DFT results

With LAK on r2SCAN geometries, we obtain for a Ga atom (neighbours O at 1.85, 1.87, 1.93 and 1.95 Å; H at 1.77 Å; nearest metal Ga at 3.02 Å; 1.77 Å from the defect) at interstitial H (charge 0; as H on metal; nearest metals Ga at 1.8 Å, Ga at 1.9 Å, Ga at 2.4 Å, Ga at 2.9 Å and Ga at 3.0 Å) in Ga2O3 (amorphous) (remark: a learned potential made the glass; the structure isn't a minimum in HSE06; this form is never the stable one in HSE06) an integrated s spin density within the atom's PAW sphere of 0.009 electrons, a p-orbital spin population in the atom's PAW sphere of 0.025 electrons and a d-orbital spin population in the atom's PAW sphere of 0.029 electrons.
With HSE06 on r2SCAN geometries, we obtain for an O atom (neighbours Zn at 2.03 Å (which has 4 O), In at 2.08 Å (4 O), In at 2.25 Å (4 O), In at 2.31 Å (6 O); 2.71 Å from the defect) at an O vacancy (charge +1; the missing O was bonded to 2 In, 1 Ga and 1 Zn; nearest metals In at 1.9 Å, Zn at 2.2 Å, Ga at 2.3 Å, In at 2.8 Å and Zn at 3.7 Å) in amorphous indium gallium zinc oxide with an atomic ratio of In:Ga:Zn = 2:1:3 (remark: a learned potential made the glass; this form is never the stable one in HSE06) an integrated s spin density within the atom's PAW sphere of 0.008 electrons and a p-orbital spin population in the atom's PAW sphere of 0.059 electrons.
With HSE06 on r2SCAN geometries, we obtain for an In atom (neighbours O at 2.11, 2.14, 2.16, 2.17 and 2.30 Å; nearest metal Zn at 3.02 Å; 2.6 Å from the defect) at an O vacancy (charge +1; the missing O was bonded to 1 In and 3 Zn; nearest metals Zn at 1.9 Å, Zn at 2.0 Å, Zn at 2.4 Å, In at 2.6 Å and Zn at 3.1 Å) in amorphous In-Zn-O with In:Zn = 1:3 (remark: a learned potential made the glass; it may ionize in a larger cell; this form is never the stable one in HSE06) an integrated s spin density within the atom's PAW sphere of 0.005 electrons, a p-orbital spin population in the atom's PAW sphere of 0.001 electrons and a d-orbital spin population in the atom's PAW sphere of 0.002 electrons.
With r2SCAN meta-GGA, we obtain for a Zn atom (neighbours O at 1.95, 1.97, 1.98 and 2.03 Å; H at 1.67 Å; nearest metal In at 3.04 Å; 1.67 Å from the defect) at interstitial H (charge 0; as H on metal; nearest metals Zn at 1.7 Å, Zn at 2.3 Å, Ga at 2.9 Å, Ga at 3.2 Å and Ga at 3.3 Å) in amorphous indium gallium zinc oxide with an atomic ratio of In:Ga:Zn = 3:2:1 (remark: a learned potential made the glass; the structure isn't a minimum in HSE06; this form is never the stable one in HSE06) an integrated s spin density within the atom's PAW sphere of -0.005 electrons, a p-orbital spin population in the atom's PAW sphere of 0.006 electrons and a d-orbital spin population in the atom's PAW sphere of 0.118 electrons.
Calculations on a Ga atom (neighbours O at 1.78, 1.82, 1.87 and 2.03 Å; nearest metal Zn at 2.90 Å; 4.48 Å from the defect) at interstitial H (charge 0; as H on metal; nearest metals Zn at 1.6 Å, Zn at 2.1 Å, Zn at 2.8 Å, Zn at 3.2 Å and In at 3.3 Å) in amorphous indium gallium zinc oxide with an atomic ratio of In:Ga:Zn = 1:1:2 with HSE06 on r2SCAN geometries (remark: a learned potential made the glass; the structure isn't a minimum in HSE06; this form is never the stable one in HSE06) yield an integrated s spin density within the atom's PAW sphere of 0.002 electrons, a p-orbital spin population in the atom's PAW sphere of 0.006 electrons and a d-orbital spin population in the atom's PAW sphere of 0.002 electrons.
Calculations on an In atom (neighbours O at 2.07, 2.13, 2.14, 2.17 and 2.34 Å; nearest metal Ga at 3.28 Å; 5.01 Å from the defect) at an O vacancy (charge +1; the missing O was bonded to 1 In and 3 Zn; nearest metals Zn at 1.9 Å, Zn at 2.1 Å, In at 2.1 Å, Zn at 2.5 Å and Ga at 3.3 Å) in InGaZnO4 (amorphous) with LAK on r2SCAN geometries (remark: a learned potential made the glass; it may ionize in a larger cell; this form is never the stable one in HSE06) yield an integrated s spin density within the atom's PAW sphere of 0.005 electrons, a p-orbital spin population in the atom's PAW sphere of 0.001 electrons and a d-orbital spin population in the atom's PAW sphere of 0.000 electrons.
With r2SCAN meta-GGA, we obtain for a Ga atom (neighbours O at 1.80, 1.87 and 1.92 Å; H at 1.58 Å; nearest metal Zn at 2.93 Å; 1.58 Å from the defect) at an O vacancy holding one H (charge 0; as H on metal; the missing O was bonded to 3 In and 1 Ga; nearest metals Ga at 2.2 Å, In at 2.4 Å, In at 2.5 Å, In at 2.6 Å and Zn at 3.1 Å) in amorphous indium gallium zinc oxide with an atomic ratio of In:Ga:Zn = 1:2:1 (remark: a learned potential made the glass; it may ionize in a larger cell; this form is never the stable one in HSE06) an integrated s spin density within the atom's PAW sphere of 0.003 electrons, a p-orbital spin population in the atom's PAW sphere of 0.008 electrons and a d-orbital spin population in the atom's PAW sphere of 0.001 electrons.
With r2SCAN meta-GGA, we obtain for an H atom (neighbours Zn at 1.68 Å (which has 3 O), Ga at 2.08 Å (4 O); nearest O at 2.41 and 2.53 Å; H at 1.52 Å) with the most spin in its sphere at an O vacancy holding two H (charge +1; as two H on metals; the missing O was bonded to 2 Ga and 1 Zn; nearest metals Ga at 2.0 Å, Zn at 2.0 Å, Ga at 2.4 Å, Zn at 3.1 Å and Ga at 3.2 Å) in amorphous Ga-Zn oxide (Ga:Zn = 1:1) (remark: a learned potential made the glass; the structure isn't a minimum in HSE06; this form is never the stable one in HSE06) an integrated s spin density within the atom's PAW sphere of 0.152 electrons.